Simulation summary

SevenNet-l3i5 (machine-learned potential) gives CrNi4 (I4/m, No. 87) a highest zone-centre vibration of the computed cell of 305.9 cm⁻¹.
HLE17 gives MgS3Sn (R-3, No. 148) a computed band gap of 1.58 eV.
BEEF-vdW predicts that GaGeMn (P4/nmm, No. 129) (remark: doubtful) has a volume of 15.5 Å³/atom.
GGA-PBEsol gives C4Ca3Ni4Sr (I-42m, No. 121) a bulk modulus of 99 GPa.
r²SCAN+D3(BJ)-ATM predicts that Cs2NaAlBr6 (Fm-3m) has a computed smallest direct gap of 3.311 eV.
GGA-PBEsol predicts that Cd2ZnS2Te (I-4m2) has a formation energy of -0.54 eV/atom.
r²SCAN predicts that Pd2AuZn3 (P4/mmm) (at 2.5 GPa) has a change in volume of -1.594 %.
GGA-PBEsol gives Ag2BeGeSeTe3 (P1, No. 1) (+3% equibiaxial strain in (001)) a lowest optical phonon at the zone centre (negative if imaginary) of 28.02 cm⁻¹.